Calculated properties

NH2/NH-terminated β-Si3N4(0001) (6.0 NH2 nm⁻², 6.0 NH nm⁻²), reaction N-MoF5* + NH3 → N-MoF4(NH2)* + HF (co-reactant's ligand exchange; following N-H* + MoF6 → N-MoF5* + HF; the grafted Mo is bonded to one N of the surface; one surface proton has also moved), 1.50 nm² surface cell by transition-state theory on HSE06-D3(BJ)//r2SCAN+rVV10 (remark: r2SCAN+rVV10 missed its lab check on barriers; the products lie above the transition state; the saddle may be that of another motion) => log10 of the rate of crossing the barrier in s⁻¹ (from the gas at 1 Torr, per free site, 100 °C) -2.9, log10 of the rate of crossing the barrier in s⁻¹ (from the gas at 1 Torr, per free site, 200 °C) -2.2, log10 of the rate of crossing the barrier in s⁻¹ (from the gas at 1 Torr, per free site, 300 °C) -1.7, log10 of the rate of crossing the barrier in s⁻¹ (from the gas at 1 Torr, per free site, 400 °C) -1.3, log10 of the rate constant of crossing the barrier in s⁻¹ (from the adsorbed state, 100 °C) 1.6, log10 of the rate constant of crossing the barrier in s⁻¹ (from the adsorbed state, 200 °C) 3.5
anion-doped polar o-HfO2 with 6.25% of the anion sites occupied by N and 3.12% of the O sites vacant as charge compensation, variable-cell relaxation to zero stress, Hf32O58N4 supercell by LDA (remark: not checked against measurements) => calculated band gap (counting any defect levels) 3.4 eV
amorphous TiO2 with 4.1 OH per nm², reaction O-H* + Ru(PhEt)(Et-chd) → O-Ru(PhEt)(Et-chd·H)* (Ru(PhEt)(Et-chd) = (1-ethyl-1,4-cyclohexadiene)(ethylbenzene)ruthenium), 1.46 nm² cell by optB88-vdW//r2SCAN+rVV10 (remark: r2SCAN+rVV10 missed its lab check on barriers; a higher saddle may lie on the way; a lower path may exist; one patch of a glass that a learned potential made; the saddle covers only part of the step) => transition-state energy (relative to the separated reactants) -0.96 eV
conversion of [MgCl(OH)(H2O)4] (OC-6, S = 0) into [MgCl(OH)(H2O)3] (TBPY-5, S = 0) under aqueous conditions, balancing H2O in the liquid state by ωB97M-V/SMD//B3LYP-D4 with no outer waters (remark: not checked against measurements) => standard Gibbs energy change at 25 °C 4.3 kJ/mol
short-circuited RuAl(110)/wurtzite AlN(0001)/RuAl(110) capacitor, 8-cation-layer film, RuAl (CsCl structure) strained to the film lattice, abrupt monodomain model, polarization pointing from the first layer to the last by r2SCAN+rVV10 (remark: not checked against measurements; the electrode is strained by up to 6.2%; an electrode reconstructed) => mean cation Bader charge in cation plane 1 2.39 e, mean cation Bader charge in cation plane 2 2.40 e, mean cation Bader charge in cation plane 3 2.40 e, mean cation Bader charge in cation plane 4 2.40 e, mean cation Bader charge in cation plane 5 2.40 e, mean cation Bader charge in cation plane 6 2.40 e
Sb in place of one W atom 3.1 Å below the Si-terminated tetragonal WSi2(112) surface by r2SCAN+rVV10 on rescaled rev-vdW-DF2 geometries (remark: the same calculation in rev-vdW-DF2 missed its lab check on pure metals; metastable, as a structure with a displaced host atom lies over 1 eV lower) => substitution energy (Sb taken from gaseous SbH3 minus 3/2 H2, W returned to solid W) 3.30 eV, segregation energy (from the like site 5.1 Å deep, negative if this site is favored) -1.05 eV
CHNH(ads) on Mo(111) by rev-vdW-DF2 => shortest bond from adsorbate C to surface Mo 2.17 Å, shortest bond from adsorbate H to surface Mo 2.17 Å, shortest bond from adsorbate N to surface Mo 2.25 Å, C-H bond length within the adsorbate 1.14 Å, C-N bond length within the adsorbate 1.46 Å, N-H bond length within the adsorbate 1.03 Å
an antiparallel bilayer of CdI2-type CaCl2 on InSe in AbbA CbA stacking, sites lettered from the bottom, anions in capitals, strained to a common lattice by optB86b-vdW (remark: not checked against measurements) => valence band maximum relative to the vacuum above -5.981 eV, conduction band minimum relative to the vacuum above -4.449 eV
amorphous-phase InGaZnO4, O atom (bonded to 3 In and 1 Zn; 2.78 Å from the defect) at an O vacancy holding one H (charge -1; as H on metal; the missing O was bonded to 3 In and 1 Ga; nearest metals Ga at 1.5 Å, Zn at 1.9 Å, Ga at 2.2 Å, Zn at 3.2 Å and Ga at 3.3 Å) by LAK on r2SCAN geometries (remark: such values missed their lab check; a learned potential made the glass; metals trap two of the electrons, and in HSE06 such forms are almost never as stable as charge +1) => quadrupole coupling C_Q of ¹⁷O 1.26 MHz
gaseous Ru(CH3O)(dmpd), dmpd: 2,4-dimethylpentadienyl by ωB97X-D3(BJ) => dipole moment 1.68 D
(-111) facet of monoclinic HfO2 hydroxylated to 2.3 terminal and 2.3 bridging OH sites per nm², band of the C-C stretch of CH bonded to two C (mixed with the bend of CH bonded to two C; the highest in wavenumber of 3 such; 2 modes per cell) at the reacting site after the step OH* + aniline → NHPh* + H2O, cell area 1.3 nm² by PBEsol (remark: the product may have lower forms) => mean length of the stretching bonds 1.398 Å
A-lanthanum(III) oxide, Al_La–H_i, lowest-energy configuration for each charge state by DD-r2SCAN (remark: not checked against measurements) => transition level above valence band (+1/-1) 4.03 eV, pressure coefficient of the transition level's height above the valence band (+1/-1) -1 meV/GPa, pressure coefficient of the transition level's depth below the conduction band (+1/-1) 4 meV/GPa
erbium-doped tetragonal Hf0.5Zr0.5O2 (space group P42/nmc) with Er on 18.8% of its cation sites and compensating vacancies on 4.69% of its O sites, unstressed, disorder represented by a single Hf13Zr13Er6O61 quasirandom cell by r2SCAN+rVV10 (remark: this method missed its lab check; the tetragonal cell is distorted, and is tetragonal only on average; nearer to cubic than to tetragonal) => mean static permittivity (at fixed strain) 28.9, lowest principal static permittivity (at fixed strain) 25.9, middle principal static permittivity (at fixed strain) 26.3, highest principal static permittivity (at fixed strain) 34.4
4H-carborundum (No. 186), Br_C, substitutional site 2b, coordination number 4 with Si ligands, mean bond length at the site 1.88 Å by HSE06 (remark: this charge state isn't settled) => distance from the Br atom to its nearest neighbour, Si (charge +3) 2.33 Å, displacement of the Br atom from the lattice site (charge +3) 0.01 Å, distance from the Br atom to its nearest neighbour, Si (charge +2) 2.32 Å, displacement of the Br atom from the lattice site (charge +2) 0.05 Å, distance from the Br atom to its nearest neighbour, Si (charge 0) 2.31 Å, displacement of the Br atom from the lattice site (charge 0) 0.04 Å
reaction Ru(dmbd)(CO)* → Ru(CO)* + dmbd* on Ru(0001), dmbd: 2,3-dimethylbutadiene by RPBE//rev-vdW-DF2 (remark: no saddle, as the path falls straight to the products) => energy of the proposed path's top above the adsorbed reactant 0.78 eV
adsorbate-free P-terminated Si(001) surface with 2×1 periodicity, neutral Ge atom on Si's site, 2.36 nm² surface cell by r2SCAN+rVV10 => mean length of the Ge atom's bonds to the host (in the second atomic layer) 2.43 Å, mean length of the Ge atom's bonds to the host (in the third atomic layer (between the dimer rows)) 2.44 Å, mean length of the Ge atom's bonds to the host (in the third atomic layer (under a dimer row)) 2.34 Å, mean length of the Ge atom's bonds to the host (in the fourth atomic layer (between the dimer rows)) 2.42 Å, mean length of the Ge atom's bonds to the host (in the fourth atomic layer (under a dimer row)) 2.35 Å, mean length of the Ge atom's bonds to the host (in the sixth atomic layer) 2.39 Å
L12 scandium trialuminide by r²SCAN => lattice constant a 4.0866 Å [experimental value: a = 4.1 Å (Cu3Au type)]
the gas-phase oxidative addition MoCl4 + H2O → MoH(OH)Cl4 by PBE0-D3(BJ)//ωB97X-D3(BJ) (remark: the same calculation in ωB97M-V missed its lab check on activation energies) => activation enthalpy at 298 K (from separated reactants, triplet path) 272.7 kJ/mol
gas-phase reaction Bi(NiPr2)3 → Bi(NHiPr)(NiPr2)2 + propene by PBE0-D3(BJ) => magnitude of the transition state's imaginary frequency 1202 cm-1, C-H distance in the transition state (breaking bond) 1.648 Å, N-C distance in the transition state (breaking bond) 1.554 Å, N-H distance in the transition state (forming bond) 1.163 Å
cubic ZnCu (No. 221), (110) antiphase boundary, displacement vector 1/2[1-11] by r²SCAN (remark: this method missed its lab check) => fault energy 104 mJ/m²
monoclinic MoOBr3 (molybdenum(V) oxybromide) (No. 14) by rev-vdW-DF2 (remark: not checked against measurements; open d shells are described poorly without a U) => harmonic free energy of formation at 200 °C (from solid Mo and O2 gas at 1 bar and Br2 gas at 1 bar) -0.830 eV/atom, harmonic free energy of formation at 300 °C (from solid Mo and O2 gas at 1 bar and Br2 gas at 1 bar) -0.767 eV/atom, harmonic free energy of formation at 400 °C (from solid Mo and O2 gas at 1 bar and Br2 gas at 1 bar) -0.705 eV/atom
GeH2(SiH3)–SiH3 + H2O (aqueous Ge–Si cleavage, SiGe cluster model), extra explicit H2O: 3, medium: pure water, mechanism: direct with no adduct, not the lowest path found by r2SCAN-D4/SMD//B3LYP-D4 (remark: this method missed its lab check; ωB97M-V's barriers for Ge and SiGe are far above those from measured etch rates) => Gibbs energy barrier at 25 °C (largest rise from the reactants or any minimum reached first) 184.7 kJ/mol
parallel bilayer of SnS2 on H-MoTe2 in AbA AbC stacking, anion positions in capital letters, lowest plane first, strained to remove the lattice mismatch by rev-vdW-DF2 (remark: not checked against measurements; rough, as the gap is nearly or fully closed) => electrostatic potential step (vacuum above minus below) -214.8 mV
TiN(100) + 16.8 F/nm² (adsorbed on the bare surface), removal of one surface atom as NF3(g), 0.71 nm² surface cell by rev-vdW-DF2//r2SCAN+rVV10 (remark: not checked against measurements; a rebuilt layer, which a real surface needn't reach; an upper bound; the slab may be too thin) => removal energy (at the easiest site found, with any ligands taken from the surface) 14.55 eV
the reaction cyclo[CH(SiH)CHCHCHCH]* → (Cp)* + SiH* on Si-terminated tetragonal MoSi2(112) by RPBE//rev-vdW-DF2 (remark: not checked against measurements; the surface itself rearranges) => reaction energy (each species adsorbed separately) 0.01 eV
gas-phase dissociative electron attachment e⁻ + PH2(iPr) → PH(iPr)⁻ + H by r2SCAN-D4//ωB97X-D3(BJ) (remark: not checked against measurements) => thermochemical threshold energy at 0 K 2.37 eV
2H-aluminium nitride, Hg_Al, total magnetic moment 1 μB for q = 0 and 0 μB for q = -1 by HISS => mass-weighted displacement ΔQ between the charge states (0/-1) 2.37 amu^½ Å, largest displacement of an atom between the charge states (0/-1) 0.15 Å
bare Pt(111) slab, one impact of a neutral 14.3 eV Xe atom, projectile launched 45° from the normal, aimed to miss one top-layer platinum atom by 1.34 Å and another by 1.03 Å, 0 K substrate, depths taken from the highest host atom, negative above it by r2SCAN molecular dynamics (remark: one trajectory, not a mean) => kinetic energy of the projectile (at 89.4 fs) 8.70 eV, kinetic energy of the projectile (at 97 fs) 6.55 eV, kinetic energy of the projectile (at 131.4 fs) 6.16 eV, kinetic energy of the projectile (at 173.1 fs) 7.16 eV, kinetic energy of the projectile (at 213 fs) 7.19 eV, kinetic energy of the projectile (at 253.1 fs) 7.13 eV
a 3-layer stack of BN in Ab Bc Ab stacking, sites lettered from the bottom, anions in capitals by r2SCAN+rVV10 (remark: not checked against measurements) => valence band maximum relative to the vacuum above (at K) -6.085 eV, share of the valence band maximum on layer 1 from the bottom 50 %, share of the valence band maximum on layer 2 from the bottom 0.00 %, share of the valence band maximum on layer 3 from the bottom 50 %, conduction band minimum relative to the vacuum above (at M) -1.108 eV, share of the conduction band minimum on layer 1 from the bottom 17 %
isolated neutral Au–Bi atom pair, zero of energy at infinitely separated atoms, lowest electronic state obtained by scalar-relativistic PBE0 (remark: not checked against measurements) => interaction energy (1 Å apart) 410.5 eV, interaction energy (1.1 Å apart) 263.8 eV
isolated neutral V–Ba atom pair, zero of energy at infinitely separated atoms, lowest electronic state obtained by scalar-relativistic CCSD(T) (remark: not checked against measurements; less sure, as one determinant describes the pair poorly) => interaction energy (0.9 Å apart) 264.2 eV, interaction energy (1.4 Å apart) 33.18 eV, interaction energy (1.5 Å apart) 22.02 eV, interaction energy (1.6 Å apart) 14.55 eV, interaction energy (2 Å apart) 2.403 eV, interaction energy (2.2 Å apart) 0.790 eV
ZrO2 (polar orthorhombic, No. 29) doped with Sc on 6.25% of cation sites and F on 3.12% of anion sites, zero external stress, one Zr30Sc2O62F2 SQS supercell, one domain, index 1 for the long axis and 3 for the polar axis, pointing along P relative to fluorite by r2SCAN+rVV10 (remark: not checked against measurements) => elastic constant C11 371 GPa, elastic constant C22 380 GPa, elastic constant C33 372 GPa, elastic constant C23 125 GPa, elastic constant C13 107 GPa, elastic constant C12 143 GPa